Within SCAN, AlP (space group F-43m, #216) (lattice parameters set to AlAs values) is found to have a calculated smallest direct gap of 2.938 eV. As measured, unstrained AlP (cubic, F-43m) has a smallest direct gap of 3.6 eV (4.2 K, at Γ point).
Cu2HgSnS4 (space group Fmm2) was studied in DFT (PBEsol), where its mean atomic volume equals 20.9 Å^3/atom.
Within DFT (PBEsol), LiCd2GaSe4 (space group I-4, #82) (remark: without LO-TO splitting) is found to have a highest optical phonon frequency at Γ of 360 cm^-1.
ordered Ta2.5Nb2.5Mn (space group Pmm2, #25) (ordered, space group Pmm2, 52% unlike pairs) was studied in DFT (PBEsol), where its mean atomic volume equals 16.4 Å^3/atom.
MgGa2GeO6 (space group R3, #146) (lattice parameters set to MgGa2SnO6 values) was studied in r2SCAN meta-GGA, where its m_e* equals 0.26 m0.
Within PET-OMAD-S (machine-learned potential), NaLiSc2S4 (space group P3m1) (-1.5% biaxial strain in the (0001) plane) is found to have an E_strain of 3.774 meV per atom and a mean in-plane stress σ_∥ (positive = tensile) of -2.188 GPa.
Cs2InH5 (space group P4/mmm) was studied in vdW-DF2, where its orientationally averaged effective hole mass (harmonic average) equals 0.906 m0.
Within r2SCAN meta-GGA, Mn6O (space group P-31m, #162) is found to have a near-Fermi-level density of states (DOS, window half-width ≈ 0.2 eV) of 1.023 states/eV per atom.
Fe5CoAl2 (space group Pbam) was studied in LAK, where its calculated band gap equals 0.00 eV.
Within r2SCAN meta-GGA, HfV3Mg2C2 (space group P3m1, #156) (lattice parameters set to HfV3Pb2C2 values) is found to have a near-Fermi-level density of states (DOS, window half-width ≈ 0.2 eV) of 0.601 states/eV per atom.
Co3Zn2B2 (space group Cmmm, #65) ((001)-layered antiferromagnetic order) was studied in HSE06 hybrid DFT (remark: doubtful: the cell isn't fully relaxed), where its near-Fermi-level density of states (DOS, window half-width ≈ 0.4 eV) equals 0.205 states/eV per atom, its largest local spin magnetic moment μ_spin equals 1.881 μB and its total energy with respect to the ferromagnetically initialised solution equals 109.9 meV per Co atom.
Within WC, BaLuTe2F (space group P4/mmm) is found to have a C33 of 139.8 GPa, a C44 of 19.43 GPa, a Voigt-Reuss-Hill Poisson ratio ν_VRH of 0.257, a longitudinal wave velocity of the polycrystalline aggregate of 3.821 km s⁻¹, a transverse sound velocity v_t of the polycrystalline aggregate of 2.185 km s⁻¹ and a Debye temperature from elastic constants of 233.2 K.
C6H9N3S2 (space group P21) was studied in HSE06+D3(BJ), where its calculated band gap equals 2.62 eV.
Ga2SeSTe (space group Cc) was studied in r2SCAN meta-GGA, where its threshold energy for strong absorption (10 per micrometer) equals 2.884 eV, its reflectivity at 589 nm equals 23.56 %, its index of refraction n for 589 nm light equals 2.886, its extinction coefficient κ (λ = 589 nm) equals 0.000, its index of refraction n for 193 nm light equals 1.992 and its extinction coefficient κ (λ = 193 nm) equals 1.982.
Within TASK, Ga2B6N5P3 (space group P3m1) (on the lattice of Al2B6N5P3) is found to have a calculated band gap of 0.82 eV.
Within MACE-MPA-0 (machine-learned potential), Rb4ZnCdSiSn (space group Cm, #8) is found to have a bulk modulus B of 12 GPa.